[HSE06] diamond cubic silicon (Fd-3m, no. 227), substitutional copper atom, charge 0, spin 1/2, about Cs symmetry, nucleus: Si with 3 Si at 2.34 to 2.37 Å and 1 Cu at 2.37 Å, with the most spin, mean of 2 alike (remark: not the lowest state that a search found; not HSE06's ground state; may be spin-contaminated; sensitive to the k-mesh; rough, as it's sensitive to the k-mesh; the isotropic part lacks core polarization): ²⁹Si Fermi contact term = -115 MHz, anisotropic ²⁹Si hyperfine constant b (A∥ = a + 2b) = -27.7 MHz